First-principles data

Calculations on the Sc-Ti pair (Sc_Zr–Ti_Zr) in monoclinic zirconium dioxide (P2₁/c) (charge 0, spin 1/2, about C1 symmetry, nucleus: Zr with 7 O at 2.06 to 2.26 Å, 2.26 Å from the atom with the most spin) with r2SCAN on HSE06 geometries (remark: a lower, rearranged state exists) yield a quadrupolar coupling constant of ⁹¹Zr of -31.9 MHz and a Voronoi spin population of the atom of -0.013 electrons.

Calculations on the F-Sc pair (F_O–Sc_Hf) in ordered Hf₀.₅Zr₀.₅O₂ (Pc) (polar orthorhombic phase, Hf and Zr in alternate (001) planes, charge +1, spin 1/2, on the O site with 2 Hf and 1 Zr at a mean 2.11 Å, about C1 symmetry, nucleus: Zr with 7 O at 2.09 to 2.24 Å, 2.16 Å from the atom with the most spin) with HSE06 (remark: a lower, rearranged state exists) yield a quadrupolar coupling constant of ⁹¹Zr of 14.6 MHz, a η_EFG of 0.24, a Voronoi spin population of the atom of -0.013 electrons, a s contribution to the site's PAW-sphere spin magnetisation of -0.003 electrons, a p-orbital spin population in the atom's PAW sphere of -0.001 electrons and an integrated d spin density inside the atomic PAW sphere of -0.010 electrons.